a-InGaZnO4 obtained at a quenching rate of 270 K ps⁻¹, Ga atom (bonded to 4 O; 3.63 Å from the defect) at an O vacancy (charge +2; the missing O was bonded to 1 In and 2 Zn; nearest metals Zn at 2.6 Å, Zn at 2.7 Å, In at 3.1 Å, Zn at 3.5 Å and Ga at 3.6 Å) | LAK on r²SCAN geometries (remark: such values missed their lab check; a learned potential made the glass; includes a lasting rearrangement of the glass) | quadrupole interaction constant C_Q of the ⁷¹Ga nucleus 19.0 MHz